Computed values

We ran r2SCAN+rVV10 on Ba3SiS5 (No. 140) and found that its root mean square atomic displacement (Ba, ∥ c, 298 K) is 0.109 Å, its Ba RMS displacement ⊥ c at 298 K is 0.106 Å, its root mean square atomic displacement (Si, ∥ c, 298 K) is 0.080 Å, its Si RMS displacement ⊥ c at 298 K is 0.094 Å, its root mean square atomic displacement (S, ∥ c, 298 K) is 0.110 Å and its S RMS displacement ⊥ c at 298 K is 0.120 Å. We ran r²SCAN on Y2GeO5 (yttrium oxyorthogermanate) (No. 14) (at 300 K) and found that its phonon thermal conductivity (κph) is 4.3 W/(m K), its isotopically pure lattice thermal conductivity is 4.3 W/(m K), its phonon thermal conductivity for a grain size of 100 nm is 3.0 W/(m K), its lattice contribution to the thermal diffusivity is 1.8 mm²/s, its ρc_v is 2.36 MJ/(m³ K) and its heat-capacity-weighted anharmonic phonon linewidth as a percentage of frequency is 2.0.